Simulation summary

Compound; System; Theory; Remark; Result
HCOO adsorbed on Ru(0001); 1.02 nm² of surface per periodic cell; rev-vdW-DF2; -; "adsorbate formation energy, averaged over all adsorbates at 1.0/nm², with respect to H2O(g), CH4(g) and H2(g) 0.67 eV; adsorbate formation energy, averaged over all adsorbates at 4.9/nm², with respect to H2O(g), CH4(g) and H2(g) 0.54 eV; adsorbate formation energy, averaged over all adsorbates at 5.9/nm², with respect to H2O(g), CH4(g) and H2(g) 0.52 eV; adsorbate formation energy, averaged over all adsorbates at 6.9/nm², with respect to H2O(g), CH4(g) and H2(g) 0.52 eV; adsorbate formation energy, averaged over all adsorbates at 7.9/nm², with respect to H2O(g), CH4(g) and H2(g) 0.51 eV; adsorbate formation energy, averaged over all adsorbates at 8.8/nm², with respect to H2O(g), CH4(g) and H2(g) 0.89 eV"
an adlayer of CH3O on Si-terminated tetragonal MoSi2(112); 1.24 nm² cell; r2SCAN+rVV10//rev-vdW-DF2; "not checked against measurements; the surface itself rearranges; at best metastable in rev-vdW-DF2; may be far too high, as forms that rebuild the surface were set aside"; adsorbate formation energy, averaged over all adsorbates at 12.1/nm², with respect to CH4(g), H2O(g) and H2(g) 0.70 eV
CH2CHCH2/CoSi2(110), Co/Si-terminated surface; 1.21 nm² of surface per periodic cell; r2SCAN+rVV10//rev-vdW-DF2; not checked against measurements; mean formation energy per adsorbate at 7.4 per nm², against CH4(g) and H2(g) 3.33 eV
an adlayer of atomic H on Mo(110); 1.12 nm² cell; rev-vdW-DF2; -; "E_f per adsorbate at 0.9 nm⁻² (average, referenced to H2(g)) -0.70 eV; E_f per adsorbate at 2.7 nm⁻² (average, referenced to H2(g)) -0.72 eV; E_f per adsorbate at 5.3 nm⁻² (average, referenced to H2(g)) -0.72 eV; E_f per adsorbate at 8.0 nm⁻² (average, referenced to H2(g)) -0.73 eV; E_f per adsorbate at 10.7 nm⁻² (average, referenced to H2(g)) -0.73 eV; E_f per adsorbate at 14.3 nm⁻² (average, referenced to H2(g)) -0.72 eV"
Al(CH3) adsorbed on Co(0001); 0.85 nm² of surface per periodic cell; r2SCAN+rVV10//rev-vdW-DF2; not checked against measurements; "ΔE_f per adsorbate at 1.2 nm^-2 vs. Al(s), CH4(g), H2(g), mean -0.59 eV; ΔE_f per adsorbate at 3.5 nm^-2 vs. Al(s), CH4(g), H2(g), mean -0.59 eV"
adlayer of MoCp on Mo/N-terminated β-Mo2N(001); 1.08 nm² of surface per periodic cell; optB88-vdW//rev-vdW-DF2; not checked against measurements; "ΔE_f per adsorbate at 0.9 nm^-2 vs. Mo(s), CH4(g), H2(g), mean 4.99 eV; ΔE_f per adsorbate at 2.8 nm^-2 vs. Mo(s), CH4(g), H2(g), mean 4.70 eV; ΔE_f per adsorbate at 3.7 nm^-2 vs. Mo(s), CH4(g), H2(g), mean 4.91 eV; ΔE_f per adsorbate at 4.6 nm^-2 vs. Mo(s), CH4(g), H2(g), mean 5.24 eV"
an adlayer of atomic I on Si-terminated NbSi2(10-12); 1.53 nm² cell; RPBE//rev-vdW-DF2; "not checked against measurements; the surface itself rearranges"; "E_f per adsorbate at 6.5 nm⁻² (average, referenced to I2(g)) -0.95 eV; E_f per adsorbate at 7.8 nm⁻² (average, referenced to I2(g)) -0.69 eV"
ethylcyclopentadienyl on the Ni(111) surface; 0.85 nm² of surface per periodic cell; RPBE//rev-vdW-DF2; "not checked against measurements; a forced packing, past saturation"; mean formation energy per adsorbate at 4.7 per nm², against CH4(g) and H2(g) 9.40 eV
an adlayer of OH on Si-terminated MnP-type RhSi(011) (axes b < a < c); 1.58 nm² cell; RPBE//rev-vdW-DF2; "not checked against measurements; the surface itself rearranges"; mean formation energy per adsorbate at 11.4 per nm², against H2O(g) and H2(g) -0.27 eV
adlayer of CuCp on Al-terminated θ-CuAl2(001); 1.46 nm² of surface per periodic cell; RPBE//rev-vdW-DF2; not checked against measurements; "ΔE_f per adsorbate at 4.8 nm^-2 vs. Cu(s), CH4(g), H2(g), mean 7.29 eV; ΔE_f per adsorbate at 5.5 nm^-2 vs. Cu(s), CH4(g), H2(g), mean 7.62 eV"
I adatoms on the Si-terminated (011) surface of IrSi (axes b < a < c); 1.57 nm² of surface per periodic cell; r2SCAN+rVV10//rev-vdW-DF2; not checked against measurements; E_f per adsorbate at 10.2 nm⁻² (average, referenced to I2(g)) -1.10 eV
atomic Si adlayer on Rh(111); 1.01 nm² of surface per periodic cell; r2SCAN+rVV10//rev-vdW-DF2; the slab's lower magnetic state isn't used; "mean formation energy per adsorbate at 1.0 per nm², against SiH4(g) and H2(g) -1.54 eV; mean formation energy per adsorbate at 4.0 per nm², against SiH4(g) and H2(g) -1.48 eV; mean formation energy per adsorbate at 6.0 per nm², against SiH4(g) and H2(g) -1.45 eV; mean formation energy per adsorbate at 7.9 per nm², against SiH4(g) and H2(g) -1.41 eV; mean formation energy per adsorbate at 9.9 per nm², against SiH4(g) and H2(g) -1.35 eV; mean formation energy per adsorbate at 11.9 per nm², against SiH4(g) and H2(g) -1.22 eV"
acetylacetonate (acac) adlayer on Ni/Si-terminated NiSi(111); 1.16 nm² cell, acac: acetylacetonate; r2SCAN+rVV10//rev-vdW-DF2; "not checked against measurements; lies above a mixture of thinner and denser layers in rev-vdW-DF2"; adsorbate formation energy, averaged over all adsorbates at 3.5/nm², with respect to CH4(g), H2O(g) and H2(g) 4.44 eV
adlayer of atomic Ru on Ru/Si-terminated CsCl-type RuSi(110); 0.97 nm² of surface per periodic cell; optB88-vdW//rev-vdW-DF2; "not checked against measurements; lies above a mixture of thinner and denser layers in rev-vdW-DF2; the program warned about an electronic state"; "E_f per adsorbate at 8.2 nm⁻² (average, referenced to bulk Ru) 1.12 eV; E_f per adsorbate at 14.4 nm⁻² (average, referenced to bulk Ru) 0.81 eV"
an adlayer of OH on Cu(111); 0.9 nm² cell; optB88-vdW//rev-vdW-DF2; -; "mean formation energy per adsorbate at 1.1 per nm², against H2O(g) and H2(g) -0.14 eV; mean formation energy per adsorbate at 4.4 per nm², against H2O(g) and H2(g) -0.07 eV; mean formation energy per adsorbate at 6.7 per nm², against H2O(g) and H2(g) -0.06 eV; mean formation energy per adsorbate at 8.9 per nm², against H2O(g) and H2(g) -0.05 eV; mean formation energy per adsorbate at 13.3 per nm², against H2O(g) and H2(g) 0.22 eV; mean formation energy per adsorbate at 14.4 per nm², against H2O(g) and H2(g) 0.34 eV"
adsorbed Cp layer on the Si-terminated TaSi2(10-12) surface; 1.53 nm² of surface per periodic cell; rev-vdW-DF2; not checked against measurements; "mean formation energy per adsorbate at 4.6 per nm², against CH4(g) and H2(g) 5.73 eV; mean formation energy per adsorbate at 5.2 per nm², against CH4(g) and H2(g) 5.91 eV; mean formation energy per adsorbate at 5.9 per nm², against CH4(g) and H2(g) 6.11 eV"
an adlayer of atomic H on N-terminated ε-TaN(10-11); 1.12 nm² cell; optB88-vdW//rev-vdW-DF2; not checked against measurements; E_f per adsorbate at 23.2 nm⁻² (average, referenced to H2(g)) -0.34 eV
Cp/CoSi(100) (Co/Si-terminated); 1.56 nm² of surface per periodic cell; optB88-vdW//rev-vdW-DF2; not checked against measurements; "mean formation energy per adsorbate at 0.6 per nm², against CH4(g) and H2(g) 4.78 eV; mean formation energy per adsorbate at 1.3 per nm², against CH4(g) and H2(g) 4.75 eV; mean formation energy per adsorbate at 1.9 per nm², against CH4(g) and H2(g) 4.77 eV; mean formation energy per adsorbate at 2.6 per nm², against CH4(g) and H2(g) 4.77 eV; mean formation energy per adsorbate at 3.8 per nm², against CH4(g) and H2(g) 5.26 eV; mean formation energy per adsorbate at 4.5 per nm², against CH4(g) and H2(g) 5.53 eV"
Cl adlayer on the mixed N/Ti-terminated TiN(100) surface; 1.07 nm² of surface per periodic cell; r2SCAN+rVV10//rev-vdW-DF2; not checked against measurements; "E_f per adsorbate at 0.9 nm⁻² (average, referenced to Cl2(g)) -2.90 eV; E_f per adsorbate at 3.7 nm⁻² (average, referenced to Cl2(g)) -2.69 eV; E_f per adsorbate at 5.6 nm⁻² (average, referenced to Cl2(g)) -2.57 eV; E_f per adsorbate at 7.5 nm⁻² (average, referenced to Cl2(g)) -2.42 eV; E_f per adsorbate at 9.3 nm⁻² (average, referenced to Cl2(g)) -2.23 eV; E_f per adsorbate at 11.2 nm⁻² (average, referenced to Cl2(g)) -2.05 eV"
Cl adlayer on the mixed Al/Sc-terminated Al3Sc(111) surface; 1.16 nm² of surface per periodic cell; rev-vdW-DF2; not checked against measurements; "E_f per adsorbate at 0.9 nm⁻² (average, referenced to Cl2(g)) -2.60 eV; E_f per adsorbate at 3.4 nm⁻² (average, referenced to Cl2(g)) -2.58 eV; E_f per adsorbate at 5.2 nm⁻² (average, referenced to Cl2(g)) -2.52 eV; E_f per adsorbate at 6.9 nm⁻² (average, referenced to Cl2(g)) -2.47 eV; E_f per adsorbate at 8.6 nm⁻² (average, referenced to Cl2(g)) -2.41 eV; E_f per adsorbate at 10.3 nm⁻² (average, referenced to Cl2(g)) -2.37 eV"
SiH3/ZrSi2(021) adlayer (Si-terminated substrate, axes c < a < b); 0.92 nm² of surface per periodic cell; RPBE//rev-vdW-DF2; not checked against measurements; "mean formation energy per adsorbate at 1.1 per nm², against SiH4(g) and H2(g) -0.65 eV; mean formation energy per adsorbate at 2.2 per nm², against SiH4(g) and H2(g) -0.57 eV; mean formation energy per adsorbate at 3.3 per nm², against SiH4(g) and H2(g) -0.39 eV; mean formation energy per adsorbate at 4.4 per nm², against SiH4(g) and H2(g) -0.29 eV; mean formation energy per adsorbate at 5.5 per nm², against SiH4(g) and H2(g) -0.20 eV; mean formation energy per adsorbate at 6.6 per nm², against SiH4(g) and H2(g) -0.09 eV"
atomic F adlayer on Si-terminated C49-TiSi2(021) (a < c < b); 1.36 nm² of surface per periodic cell; rev-vdW-DF2; not checked against measurements; "E_f per adsorbate at 0.7 nm⁻² (average, referenced to F2(g)) -4.04 eV; E_f per adsorbate at 2.2 nm⁻² (average, referenced to F2(g)) -4.02 eV; E_f per adsorbate at 3.7 nm⁻² (average, referenced to F2(g)) -4.00 eV"
Si-terminated (210) surface of TiSi (indexed with b < c < a) with a layer of adsorbed F atoms; 0.97 nm² of surface per periodic cell; RPBE//rev-vdW-DF2; "not checked against measurements; the surface itself rearranges; at best metastable in rev-vdW-DF2; may be far too high, as forms that rebuild the surface were set aside"; E_f per adsorbate at 18.5 nm⁻² (average, referenced to F2(g)) -3.12 eV
CHC/RhAl(110), Al/Rh-terminated surface; 1.01 nm² of surface per periodic cell; rev-vdW-DF2; not checked against measurements; "mean formation energy per adsorbate at 8.9 per nm², against CH4(g) and H2(g) 3.98 eV; mean formation energy per adsorbate at 11.9 per nm², against CH4(g) and H2(g) 4.38 eV"
an adlayer of atomic F on Al-terminated γ-TiAl(110); 1.37 nm² cell; r2SCAN+rVV10//rev-vdW-DF2; "not checked against measurements; the surface itself rearranges; lies above a mixture of thinner and denser layers in rev-vdW-DF2; the slab's lower magnetic state isn't used"; "E_f per adsorbate at 6.6 nm⁻² (average, referenced to F2(g)) -4.59 eV; E_f per adsorbate at 8.8 nm⁻² (average, referenced to F2(g)) -4.58 eV; E_f per adsorbate at 13.1 nm⁻² (average, referenced to F2(g)) -4.65 eV; E_f per adsorbate at 15.3 nm⁻² (average, referenced to F2(g)) -4.66 eV; E_f per adsorbate at 17.5 nm⁻² (average, referenced to F2(g)) -4.67 eV"
C adlayer on the mixed Si/Ti-terminated Ti5Si3(0001) surface; 1.44 nm² of surface per periodic cell; optB88-vdW//rev-vdW-DF2; not checked against measurements; mean formation energy per adsorbate at 2.1 per nm², against CH4(g) and H2(g) -1.41 eV
adsorbed CN on the Ni-terminated (100) surface of δ-Ni2Si (axis setting b < a < c); 1.05 nm² of surface per periodic cell; rev-vdW-DF2; not checked against measurements; "adsorbate formation energy, averaged over all adsorbates at 6.7/nm², with respect to CH4(g), NH3(g) and H2(g) 2.60 eV; adsorbate formation energy, averaged over all adsorbates at 7.6/nm², with respect to CH4(g), NH3(g) and H2(g) 2.63 eV"
an adlayer of hfac on Ir(111); 1.61 nm² cell, hfac: hexafluoroacetylacetonate; r2SCAN+rVV10//rev-vdW-DF2; "not checked against measurements; a forced packing, past saturation"; E_form per adsorbate (average), coverage 3.7 nm⁻², gas-phase references H2O, CH4, HF and H2 9.95 eV
C2H5/CoAl(110), Al/Co-terminated surface; 0.91 nm² of surface per periodic cell; RPBE//rev-vdW-DF2; not checked against measurements; "mean formation energy per adsorbate at 1.1 per nm², against CH4(g) and H2(g) 1.75 eV; mean formation energy per adsorbate at 2.2 per nm², against CH4(g) and H2(g) 1.76 eV; mean formation energy per adsorbate at 3.3 per nm², against CH4(g) and H2(g) 1.82 eV; mean formation energy per adsorbate at 4.4 per nm², against CH4(g) and H2(g) 1.84 eV; mean formation energy per adsorbate at 5.5 per nm², against CH4(g) and H2(g) 2.02 eV; mean formation energy per adsorbate at 6.6 per nm², against CH4(g) and H2(g) 2.19 eV"
adlayer of atomic Si on Si-terminated PtSi(011) (axes b < a < c); 1.58 nm² of surface per periodic cell; optB88-vdW//rev-vdW-DF2; "not checked against measurements; lies above a mixture of thinner and denser layers in rev-vdW-DF2"; "mean formation energy per adsorbate at 2.5 per nm², against SiH4(g) and H2(g) -0.02 eV; mean formation energy per adsorbate at 5.1 per nm², against SiH4(g) and H2(g) -0.01 eV"
NH2 adsorbed on Pt(111); 1.29 nm² of surface per periodic cell; optB88-vdW//rev-vdW-DF2; "the surface itself rearranges; at best metastable in rev-vdW-DF2"; mean formation energy per adsorbate at 14.0 per nm², against NH3(g) and H2(g) 0.70 eV
Br adlayer on the Al-terminated Al3Ti(110) surface; 1.4 nm² of surface per periodic cell; r2SCAN+rVV10//rev-vdW-DF2; "not checked against measurements; the surface itself rearranges"; E_f per adsorbate at 7.1 nm⁻² (average, referenced to Br2(g)) -2.02 eV